Simulation summary

We ran r2SCAN+rVV10 on Ti_Al in In3AlAs4 [P-43m, no. 215] (ordered phase of the alloy) and found that its distance from the Ti atom to its nearest neighbour, As (charge 0) is 2.53 Å and its displacement of the Ti atom from the lattice site (charge 0) is 0.01 Å.